First-principles data

- P21/c-phase HfO2 with an uncompensated oxygen-vacancy concentration of 1.56% of oxygen sites, Hf32O63 supercell, zero stress: r2SCAN (remark: not checked against measurements) energy relative to the polar orthorhombic Pca2_1 phase -56.0 meV per formula unit
- nonpolar orthorhombic Pbcn HfO2 co-doped with 6.25% Nb on the cation sublattice and 3.12% N on the anion sublattice, stress-free, Hf30Nb2O62N2 SQS supercell, one configuration: PBEsol (remark: not checked against measurements) energy relative to the polar orthorhombic Pca2_1 phase 53.9 meV per formula unit
- monoclinic ZrO2 (P21/c) alloyed with Lu and Nb at 6.25% and 6.25% of the metal sites, respectively, stress-free, Zr28Lu2Nb2O64 SQS supercell, one configuration: HSE06 on r2SCAN+rVV10 geometries (remark: not checked against measurements) energy relative to the polar orthorhombic Pca2_1 phase -56.8 meV per formula unit
- Dy-doped antipolar orthorhombic Pbca ZrO2 with 18.8% Dy on the cation sites and 4.69% charge-compensating O vacancies on the O sites, stress-free, Zr26Dy6O61 SQS supercell, one configuration: r2SCAN (remark: not checked against measurements; the polar phase is strongly distorted; a more distorted form of the stress-free polar phase is lower; the antipolar phase is strongly distorted; a more distorted form of the stress-free antipolar phase is lower) energy relative to the polar orthorhombic Pca2_1 phase -9.9 meV per formula unit
- gallium- and fluorine-doped tetragonal ZrO2 (space group P42/nmc) with Ga on 6.25% of the cation sites and F on 3.12% of the anion sites, stress-free, Zr30Ga2O62F2 SQS supercell, one configuration: r2SCAN+rVV10 (remark: this method missed its lab check) energy relative to the polar orthorhombic Pca2_1 phase 5.3 meV per formula unit
- (Al, Ge)-codoped ZrO2 in the antipolar Pbca structure (12.5% and 6.25% cation substitution, respectively, with compensating vacancies at 3.12% of O sites), stress-free, Zr26Al4Ge2O62 SQS supercell, one configuration: PBEsol (remark: not checked against measurements; the polar phase is strongly distorted) energy relative to the polar orthorhombic Pca2_1 phase -9.6 meV per formula unit
- ZrO2 + 6.25 at.% Y + 6.25 at.% Ta (cation basis), orthorhombic Pbca, antipolar, stress-free, Zr28Y2Ta2O64 SQS supercell, one configuration: r2SCAN+rVV10 (remark: not checked against measurements) energy relative to the polar orthorhombic Pca2_1 phase -14.2 meV per formula unit
- (Gd,Ti):ZrO2, tetragonal P42/nmc, 6.25% Gd plus 3.12% Ti cation-site substitution with compensating vacancies on 1.56% of O sites, stress-free, Zr29Gd2TiO63 SQS supercell, one configuration: r2SCAN (remark: the same calculation in r2SCAN+rVV10 missed its lab check) energy relative to the polar orthorhombic Pca2_1 phase -10.8 meV per formula unit
- antipolar orthorhombic (Pbca) HfO2 with Ti on 25% of the cation sites, stress-free, one quasi-random Hf24Ti8O64 cell: LDA (remark: not checked against measurements) energy relative to the polar orthorhombic Pca2_1 phase -13.2 meV per formula unit
- tetragonal (P42/nmc) ZrO2 with La on 12.5% of the cation sites and compensating vacancies on 3.12% of the O sites, stress-free, one quasi-random Zr28La4O62 cell: LDA (remark: the same calculation in r2SCAN+rVV10 missed its lab check; the polar phase is strongly distorted) energy relative to the polar orthorhombic Pca2_1 phase -44.8 meV per formula unit
- monoclinic Hf0.5Zr0.5O2 (P21/c) alloyed with Te at 6.25% of the metal sites, stress-free, Hf15Zr15Te2O64 SQS supercell, one configuration: LDA (remark: not checked against measurements) energy relative to the polar orthorhombic Pca2_1 phase -44.3 meV per formula unit
- non-polar orthorhombic (Pbcn) HfO2 with Al on 6.25% of the cation sites and Ta on 6.25% of the cation sites, stress-free, one quasi-random Hf28Al2Ta2O64 cell: HSE06 on r2SCAN+rVV10 geometries (remark: not checked against measurements) energy relative to the polar orthorhombic Pca2_1 phase -36.0 meV per formula unit